{"formula": "non-crystalline Ga-Zn oxide of metal composition Ga:Zn = 1:2", "case": "Zn atom (bonded to 4 O; 3.44 Å from the defect) at an O vacancy holding one H (charge +1; as H on metal; the missing O was bonded to 4 Zn; nearest metals Zn at 1.7 Å, Zn at 1.9 Å, Zn at 2.1 Å, Zn at 2.4 Å and Zn at 3.4 Å)", "xc": "DFT-r2SCAN", "remark": "such values missed their lab check; a learned potential made the glass", "C_Q (e²qQ/h) of ⁶⁷Zn [MHz]": 31.9, "asymmetry parameter of the nuclear quadrupole interaction": 0.44}
{"formula": "non-crystalline In-Zn oxide of metal composition In:Zn = 1:5", "case": "Zn atom (bonded to 4 O; 2.68 Å from the defect) at interstitial H (charge +1; as a hydroxyl; nearest metals Zn at 2.2 Å, Zn at 2.4 Å, Zn at 2.6 Å, Zn at 2.7 Å and In at 2.8 Å)", "xc": "HSE06 on r2SCAN geometries", "remark": "such values missed their lab check; a learned potential made the glass; the sign means little, as η is near 1", "C_Q (e²qQ/h) of ⁶⁷Zn [MHz]": 13.4}